| formula | space group | case | functional | result |
|---|---|---|---|---|
| BaF₆Mn₂ | P3̄1m | in the SrMn₂F₆ lattice | DFT (PBEsol) | magnetization M 1.11 μ_B/atom |
| CaO₃Sb | R3̄ | [112̄0], [0001] shear strain component = +1.5% | DFT (r2SCAN) | strong optical absorption onset E_onset at 10 μm⁻¹ 2.479 eV; R(589 nm) 20.33 %; index of refraction at 589 nm 2.642; optical extinction coefficient at a wavelength of 589 nm 0.001; index of refraction at 193 nm 2.014; optical extinction coefficient at a wavelength of 193 nm 1.071 |
| Cd₃S₄Zn | Pm | - | mBJ | median optical transition energy 7.440 eV |
| Fe₂La₃O₃P₂ | I4/mmm | [100], [001] shear strain component = +4.5% | DFT (r2SCAN) | calculated band-gap energy 0.00 eV |